AMSET without the carriers' screening of phonons (r2SCAN's bands fitted to HSE06's, with spin-orbit coupling) run on ordered Cd0.8Zn0.2Te [No. 160] finished: Fröhlich scattering fraction for electrons in the impurity-free crystal at 300 K = 97 %, best-to-worst-axis S²σ ratio at 300 K from AMSET, at the electron concentration that maximizes the best-axis S²σ = 1.2, maximum n-type power factor along the best axis at 300 K (AMSET) = 3.5 μW/(cm K²), σ (AMSET, ne = 10¹⁹ cm⁻³, T = 300 K) = 435 S/cm, electron mobility at n = 10¹⁹ cm⁻³ and 300 K (AMSET) = 272 cm2/V·s
r2SCAN meta-GGA run on chalcopyrite copper aluminum ditelluride, temperature: 300, carriers: electrons, doping: 19 finished: Fröhlich scattering fraction for electrons in the impurity-free crystal at 300 K = 90 %, 1/τ_POP (electrons, pure crystal, 300 K) = 8.8 per ps, deformation potential Ξ of the conduction band = 5.4 eV, clamped-ion permittivity ε∞ used for AMSET transport calculations = 8.6, static dielectric constant used in AMSET = 10.1, effective polar optical phonon energy = 35 meV